Simulation summary

r2SCAN predicts that cubic perovskite TlCaF3 has a lowest photon energy hν with α ≥ 10 μm⁻¹ of 5.129 eV, a reflectivity at 589 nm of 7.187 %, a real refractive index (589 nm) of 1.733, an extinction coefficient at 589 nm of 0.000, a real refractive index (193 nm) of 2.153 and an extinction coefficient at 193 nm of 0.903.
HLE17 predicts that tetragonal SrCuSeF in P4/nmm ((001) plane strained biaxially by +0.75%) has a lowest photon energy hν with α ≥ 10 μm⁻¹ of 3.397 eV, a reflectivity at 589 nm of 16.92 %, a real refractive index (589 nm) of 2.397, an extinction coefficient at 589 nm of 0.001, a real refractive index (193 nm) of 2.145 and an extinction coefficient at 193 nm of 1.126.